## (101) α-cristobalite SiO2 bearing 4.9 NH2 groups per nm², etch step (*O)3SiF + HCl(g) → (*O)2SiClF + *OH (HCl breaking the Si-O back bond), 1.63 nm² surface cell
transition-state theory on r²SCAN+rVV10 results
remark: this method missed its lab check on barriers; a proton is already shared or passed in the adsorbed state; the surface is metastable, as it has a lower form
decadic logarithm of the barrier-crossing rate constant in s⁻¹ from the adsorbed state at 25 °C: -17.4
decadic logarithm of the barrier-crossing rate constant in s⁻¹ from the adsorbed state at 250 °C: -4.4
decadic logarithm of the barrier-crossing rate constant in s⁻¹ from the adsorbed state at 600 °C: 2.5

## Ge(001)-(2×1), bare except at the reaction site, reaction SiH2Cl* → SiHCl* + H* (decomposition of an adsorbed fragment; the group's H moves to a surface Ge atom that is bonded to its site, and its Si atom bonds to a surface Ge atom that is bonded to its site) at neighbouring atoms of two dimers in one row (Ge-SiH2Cl and Ge-Cl), 2.56 nm² surface cell
transition-state theory on r²SCAN+rVV10 results
remark: this method missed its lab check on barriers; a state with two lone dangling bonds may have a lower, spin-polarized form; the reference surface relaxed to a lower form
log10(k/s⁻¹) at 300 °C: 6.7
log10(k/s⁻¹) at 400 °C: 7.6
log10(k/s⁻¹) at 500 °C: 8.3

## H-covered Si(110), reaction H* + H* → H2(g) (recombinative desorption) at two top atoms that face each other across a trough (Si-H and Ge-H), 1.25 nm² cell
transition-state theory on RPBE//r²SCAN+rVV10 results
remark: r2SCAN+rVV10 missed its lab check on barriers
log10(k/s⁻¹) at 400 °C: -0.2
log10(k/s⁻¹) at 600 °C: 3.2
log10(k/s⁻¹) at 800 °C: 5.4
log10(k/s⁻¹) at 1000 °C: 6.9

## TiN(111), with a full layer of NH in the places of the next N, reaction N-H* + Zr(NMe2)4 → N-Zr(NMe2)3* + HNMe2 (first ligand exchange), 0.93 nm² surface cell
transition-state theory on rev-vdW-DF2//r²SCAN+rVV10 results
remark: r2SCAN+rVV10 missed its lab check on barriers; a higher saddle may lie on the way; crowded by its periodic images
log k (base 10, s⁻¹) referenced to the adsorbed state, T = 100 °C: 5.3
log k (base 10, s⁻¹) referenced to the adsorbed state, T = 200 °C: 6.7
log k (base 10, s⁻¹) referenced to the adsorbed state, T = 300 °C: 7.6
log k (base 10, s⁻¹) referenced to the adsorbed state, T = 400 °C: 8.3

## clean InAs(110), reaction MeOH → OMe* + H* (dissociative adsorption), 1.57 nm² surface cell
transition-state theory on r²SCAN+rVV10 results
remark: this method missed its lab check on barriers
log k (base 10, s⁻¹) referenced to the adsorbed state, T = 400 °C: 2.1

## otherwise clean adatom-terminated Ge(111)(2×2), reaction Cl* + H* → HCl(g) (recombinative desorption) at an adatom and the nearest rest atom (Ge-Cl and Sn-H), 1.66 nm² surface cell
transition-state theory on HSE06-D3(BJ)//r²SCAN+rVV10 results
remark: r2SCAN+rVV10 missed its lab check on barriers
log10(k/s⁻¹) at 300 °C: 3.3
log10(k/s⁻¹) at 400 °C: 4.8
log10(k/s⁻¹) at 500 °C: 5.9

## hydrogen-passivated (2×1) reconstruction of the silicon (001) surface, outside the reaction site, reaction SiHCl3(g) → SiHCl2* + Cl* (dissociative adsorption; SiHCl2 goes to the P atom and Cl to the Si atom) at the two atoms of one dimer (bare Si and bare P), 2.36 nm² surface cell
transition-state theory on rev-vdW-DF2//r²SCAN+rVV10 results
remark: r2SCAN+rVV10 missed its lab check on barriers
log k (base 10, s⁻¹) referenced to the adsorbed state, T = 800 °C: 9.0
log k (base 10, s⁻¹) referenced to the adsorbed state, T = 1000 °C: 9.4

## bare wurtzite ZnO(10-10), reaction H2O → OH* + H* (dissociative adsorption), 1.34 nm² cell
transition-state theory on r²SCAN+rVV10 results
remark: this method missed its lab check on barriers; a higher saddle may lie on the way; a lower path may exist
decadic logarithm of the unimolecular rate constant (s⁻¹) for reaction of the adsorbed complex at 100 °C: 6.5
decadic logarithm of the unimolecular rate constant (s⁻¹) for reaction of the adsorbed complex at 200 °C: 8.0
decadic logarithm of the unimolecular rate constant (s⁻¹) for reaction of the adsorbed complex at 300 °C: 8.9
decadic logarithm of the unimolecular rate constant (s⁻¹) for reaction of the adsorbed complex at 400 °C: 9.6